Computed values

crystal & space group & case & functional & remark & formation energy [eV] \\
\hline
Ga$_3$Cu$_8$Ca$_3$ & P$\bar{1}$ & neutral calcium vacancy (VCa) (4-fold site), 28-atom cell, from the pure elements & SevenNet-l3i5 (machine-learned potential) & - & 2.31 \\
Ca5MgS6 & C2/m & neutral Li interstitial, 36-atom cell, from the pure elements & r²SCAN+D3(BJ) & doubtful: it includes the strain energy of another functional's geometry & 1.08 \\
Ir1 Mo3 Ru1 W3 & R3 & neutral missing Ir atom, 32-atom cell, from the pure elements & HSE & doubtful: it includes the strain energy of another functional's geometry & 4.12 \\
Cs2K2HgAs2 & R-3m & neutral Hg-on-As antisite, 28-atom cell, from the pure elements & PET-OMat-S+D3(BJ) (machine-learned potential) & - & 1.43 \\
GaFe$_4$Sc & F$\bar{4}$3m & neutral iron vacancy (VFe), 24-atom cell, from the pure elements & r²SCAN & - & 1.31 \\
ZnCdMgO$_3$ & P2/m & neutral magnesium-on-zinc antisite (MgZn) (site 1 of 2), 24-atom cell, from the pure elements & r²SCAN & - & -2.79 \\
In$_5$CaO$_8$ & F$\bar{4}$3m & neutral oxygen vacancy (VO) (next to 1 Ca and 3 In), 56-atom cell, from the pure elements & HSE & doubtful: it includes the strain energy of another functional's geometry & 4.49 \\
Al$_4$In$_4$PAs$_7$ & R3m & neutral arsenic vacancy (VAs) (site 5 of 7), 48-atom cell, from the pure elements & HSE & doubtful: it includes the strain energy of another functional's geometry & 2.93 \\
InBiTe$_3$ & P$\bar{1}$ & neutral bismuth-on-tellurium antisite (BiTe) (next to 3 Bi), 30-atom cell, from the pure elements & r²SCAN+D3(BJ) & doubtful & 1.05 \\
Ag$_5$Sr & F$\bar{4}$3m & neutral oxygen at an interstitial site ($\mathrm{O_{i}}$), 24-atom cell, Ag-rich & MACE-MPA-0 (machine-learned potential) & - & -1.62 \\
PdPt$_{14}$W & P4/mmm & neutral platinum vacancy (VPt) (site 4 of 5), 32-atom cell, from the pure elements & DFT-LDA & doubtful: it includes the strain energy of another functional's geometry & 1.99 \\
Ga$_7$P$_3$Sb$_4$ & Cm & neutral phosphorus vacancy (VP) (site 3 of 3), 42-atom cell, from the pure elements & SG4 & doubtful: it includes the strain energy of another functional's geometry & 1.84 \\
2H-NbTe2 & P63/mmc & neutral Te interstitial, 24-atom cell, Te-rich & PET-OMat-S (machine-learned potential) & doubtful: it includes the strain energy of another functional's geometry & 2.16 \\
ordered Zr$_3$In$_{0.75}$Ga$_{0.25}$ & P4/mmm & neutral indium vacancy (VIn) (site 1 of 2), 32-atom cell, from the pure elements & HSE & doubtful: it includes the strain energy of another functional's geometry & 4.08 \\
MoWSe$_2$Te$_2$ & Pmm2 & neutral molybdenum vacancy (VMo) (next to 4 Se and 2 Te), 24-atom cell, from the pure elements & r²SCAN+rVV10 & - & 4.58 \\
AlZn$_3$Cu$_4$Ca$_2$ & P$\bar{4}$m2 & neutral copper-on-zinc antisite (CuZn) (4-fold site), 30-atom cell, from the pure elements & r²SCAN & - & 0.39 \\
LaY3Te4 & Cmmm & neutral La-on-Y antisite (site 1 of 2), 32-atom cell, from the pure elements & SevenNet-0 (machine-learned potential) & - & -0.33 \\
GaFrP & Immm & neutral francium vacancy (VFr), 30-atom cell, from the pure elements & GGA-PBEsol & - & 1.61 \\
SnAg$_2$SbTe$_4$ & P2/m & neutral tin vacancy (VSn), 32-atom cell, from the pure elements & DFT-LDA & doubtful: it includes the strain energy of another functional's geometry & 1.68 \\
ordered Sn$_{0.375}$Si$_{0.125}$Ge$_{0.5}$ & Amm2 & neutral germanium vacancy (VGe) (site 3 of 3), 32-atom cell, from the pure elements & LAK & doubtful: it includes the strain energy of another functional's geometry & 1.57 \\
NiPt$_2$Si$_4$ & R$\bar{3}$m & neutral silicon vacancy (VSi) (9-fold site), 28-atom cell, from the pure elements & PET-OMAD-S (machine-learned potential) & - & 2.05 \\
AuMoV$_2$ & P4/mmm & neutral vanadium-on-molybdenum antisite, 32-atom cell, from the pure elements & r²SCAN+D3(BJ)-ATM & - & -0.01 \\
HfZrTi2N4 & P4/mmm & neutral Hf vacancy, 32-atom cell, from the pure elements & DFT-LDA & doubtful: it includes the strain energy of another functional's geometry & 4.64 \\
WNb$_{11}$ & Immm & neutral niobium vacancy (VNb) (site 5 of 5), 36-atom cell, Nb-rich & GAM & doubtful: it includes the strain energy of another functional's geometry & 4.62 \\